Calculated properties

BH<sub>3</sub> adsorbed on Cl-terminated Si(100)-(2×1) with one Cl per dimer atom, coverage 0.85 per nm², reacted: its B on 2 Si, inserted into a surface bond, and in the surface 1 Si-Si bond opened | r²SCAN+rVV10 (remark: not checked against measurements; counts from the monomer, though the vapour can be largely dimers; other products may be lower) | reactive adsorption energy from the gas (negative if exothermic): -0.53 eV
Zr(NMe2)4 adsorbed on α-cristobalite SiO2(101) with 4.9 single silanols per nm², coverage 0.61 per nm², reacted: ZrC8H26N4 (with H2 from the surface, on O) | r²SCAN+rVV10 (remark: this method missed its lab check; other products may be lower) | reactive adsorption energy from the gas (negative if exothermic): -2.85 eV